DFT results

With WC, we obtain for Mn₃Se₂ (P4mm) (+4.5% [100]/[001] shear strain) a density of states within about 0.2 eV of the Fermi level of 0.913 states/eV per atom, a spin polarisation near the Fermi level of -20.79 % and a largest spin moment on one atom of 3.148 μB.